Calculated properties

LaFeSiO5 (C2/c) | r²SCAN+U | largest atomic moment 3.85 μB | magnetisation 0.00 T | lead of parallel spins over the best other order -129 meV per magnetic atom
Pa2VO6 (C2/c) | r2SCAN | largest atomic moment 1.84 μB | magnetisation 0.31 T | lead of parallel spins over the best other order 4 meV per magnetic atom
Tl2MnCl6 (I-4) | r²SCAN+U | largest atomic moment 4.43 μB | magnetisation 0.00 T | lead of parallel spins over the best other order -28 meV per magnetic atom
Ni2(OH)4·H2O (P1) | r²SCAN+rVV10 | largest atomic moment 1.67 μB | magnetisation 0.00 T | lead of parallel spins over the best other order -1 meV per magnetic atom
Cu2Cr4TeSe5Cl2 (P21) | r2SCAN | largest atomic moment 2.99 μB | magnetisation 0.48 T | lead of parallel spins over the best other order 19 meV per magnetic atom
Pb2NiTeO6 (C2/m) | r2SCAN | largest atomic moment 1.66 μB | magnetisation 0.00 T | lead of parallel spins over the best other order -28 meV per magnetic atom
Ni2MnF6 (P312) | PBE | largest atomic moment 4.08 μB | magnetisation 0.55 T | lead of parallel spins over the best other order -99 meV per magnetic atom
Bi2NiMnO6 (P21/c) | r²SCAN+U | largest atomic moment 2.73 μB | magnetisation 0.50 T | lead of parallel spins over the best other order 18 meV per magnetic atom [measured: Bi2NiMnO6 (monoclinic double perovskite, C2): saturation moment per atom = 0.41 μB (ceramic, 5 K, magnetic hysteresis loop)]
Mn2Al3 (P4132) | r2SCAN | largest atomic moment 2.67 μB | magnetisation 0.00 T | size of the spin polarisation at Fermi level 0.0 % | lead of parallel spins over the best other order -131 meV per magnetic atom
Rb2CoCl4F2 (I4/mmm) | r²SCAN+rVV10 (remark: the magnetic order is undecided) | largest atomic moment 0.92 μB | magnetisation 0.00 T
Cr2CuH2 (I4/mmm) | PBEsol | largest atomic moment 1.42 μB | magnetisation 0.00 T | size of the spin polarisation at Fermi level 0.0 % | lead of parallel spins over the best other order -50 meV per magnetic atom
CaScMoO4 (Pnma) | r²SCAN+U | largest atomic moment 1.69 μB | lead of parallel spins over the best other order -100 meV per magnetic atom